DFT results

At the r2SCAN+rVV10 level, Cs2AuBr5 in I4mm shows a calculated minimum direct band gap with spin-orbit coupling of 1.12 eV. According to r2SCAN meta-GGA, monoclinic lanthanum tin fluoride (La2SnF8) in C2/m has a calculated minimum direct band gap with spin-orbit coupling of 4.76 eV. According to r2SCAN+rVV10, orthorhombic cesium strontium iodide (CsSrI3) in Cmcm has a calculated minimum direct band gap with spin-orbit coupling of 4.05 eV. At the r2SCAN+rVV10 level, monoclinic potassium gold chloride (K3AuCl6) in P2_1/c shows a calculated minimum direct band gap with spin-orbit coupling of 1.83 eV. At the r2SCAN meta-GGA level, Li2Ba2TeO6 in R-3m shows a calculated minimum direct band gap with spin-orbit coupling of 3.60 eV. According to r2SCAN+rVV10, orthorhombic ScCuSrTe2Se in Cmcm has a calculated minimum direct band gap with spin-orbit coupling of 0.72 eV. According to r2SCAN+rVV10, Sr2TeCl2 in P-3m1 has a calculated minimum direct band gap with spin-orbit coupling of 3.45 eV. At the r2SCAN meta-GGA level, monoclinic barium titanium tantalum oxide (Ba3TiTa4O15) in Pc shows a calculated minimum direct band gap with spin-orbit coupling of 3.32 eV. According to r2SCAN+rVV10, monoclinic cesium silver gold selenide (CsAgAu2Se2) in C2/m has a calculated minimum direct band gap with spin-orbit coupling of 1.77 eV. At the r2SCAN+rVV10 level, monoclinic sodium calcium iodide (Na2Ca3I8) in C2/m shows a calculated minimum direct band gap with spin-orbit coupling of 3.96 eV. According to r2SCAN+rVV10, monoclinic NH4SnSO4F in P2_1/c has a calculated minimum direct band gap with spin-orbit coupling of 4.52 eV. At the r2SCAN+rVV10 level, K2TeSe in Pnma shows a calculated minimum direct band gap with spin-orbit coupling of 1.72 eV. At the r2SCAN meta-GGA level, rhombohedral thallium uranium titanium oxide (Tl2U3TiO12) in R-3m shows a calculated minimum direct band gap with spin-orbit coupling of 1.59 eV. According to r2SCAN meta-GGA, YBiSn2O7 in Imma has a calculated minimum direct band gap with spin-orbit coupling of 2.99 eV. At the r2SCAN+rVV10 level, SnTe2S6 in C2/m shows a calculated minimum direct band gap with spin-orbit coupling of 1.06 eV. According to r2SCAN meta-GGA, TlGaTeO6 in P-31c has a calculated minimum direct band gap with spin-orbit coupling of 1.23 eV. At the r2SCAN meta-GGA level, tetragonal bismuth copper aluminum sulfide (BiCu2AlS4) in I-42m shows a calculated minimum direct band gap with spin-orbit coupling of 0.66 eV. According to r2SCAN+rVV10, monoclinic rubidium antimonide (RbSb2) in C2/m has a calculated minimum direct band gap with spin-orbit coupling of 0.91 eV. At the r2SCAN+rVV10 level, TlSrAsS4 in P21/m shows a calculated minimum direct band gap with spin-orbit coupling of 2.03 eV. According to r2SCAN meta-GGA, cubic CoSbSe in P2_13 has a calculated minimum direct band gap with spin-orbit coupling of 0.84 eV. According to r2SCAN+rVV10, monoclinic SnSi2Se6 in C2/c has a calculated minimum direct band gap with spin-orbit coupling of 1.56 eV. At the r2SCAN+rVV10 level, monoclinic sodium lead hafnium telluride (Na2PbHf2Te6) in C2/m shows a calculated minimum direct band gap with spin-orbit coupling of 1.42 eV. According to r2SCAN+rVV10, monoclinic Ba3NI3 in C2/m has a calculated minimum direct band gap with spin-orbit coupling of 2.24 eV. At the r2SCAN+rVV10 level, monoclinic rubidium thallium bromide (Rb2Tl3Br5) in C2/m shows a calculated minimum direct band gap with spin-orbit coupling of 2.77 eV.